First-principles data

According to r2SCAN, the (112) surface of HfZnGe2 (P4/nmm) has a surface energy σ of 1.12 J/m². At the PBEsol level, the (211) surface of Sc6Ru7Al16 (Fm-3m) shows a surface energy σ of 1.96 J/m². At the r2SCAN level, the (121) tetragonal Sc2In3 surface (P4/m) shows a surface energy σ of 0.93 J/m². According to r2SCAN, the (001) triclinic SrPbO3 surface (P-1) has a surface energy σ of 0.71 J/m².